| compound | case | theory | remark | result |
|---|---|---|---|---|
| bilayer of GaSe-type GaInS2 (S-In-Ga-S from the bottom) on GaSe-type GaInS2 (S-Ga-In-S from the bottom) sliding from AbbA BaaB to AbbA CbbC stacking | stacking listed bottom to top, anions in uppercase | r2SCAN+rVV10 | not checked against measurements | lattice constant (fixed at the monolayer value) 3.709 Å; magnitude of the electrostatic potential step across a lone GaSe-type GaInS2 layer on this lattice 0.405 V; interlayer binding energy (in AbbA BaaB stacking) 15.33 meV/Å²; per-cell sliding energy barrier out of AbbA BaaB stacking 16.79 meV per unit cell; sliding barrier per area (out of AbbA BaaB stacking) 1.409 meV/Å²; activation energy for sliding out of the AbbA CbbC stacking 11.01 meV per unit cell |
| ZrSSe (Se-Zr-S from the bottom) on HfSe2 bilayer sliding from AbC AbC to AbC BcA stacking | registry given bottom first, anions in caps, strained to a shared lattice constant a | r2SCAN+rVV10 | not checked against measurements | cell parameter a 3.741 Å; equibiaxial strain in the HfSe2 layer -0.20 %; in-plane biaxial strain of the ZrSSe (Se-Zr-S, bottom to top) layer 0.21 %; magnitude of the electrostatic potential drop across a lone ZrSSe layer on this lattice 0.076 V; electrostatic potential step change (top − bottom, in vacuum) 19.8 mV; switchable vertical polarization in 2D (half the absolute difference in areal dipole density between the two states) 0.088 pC/m |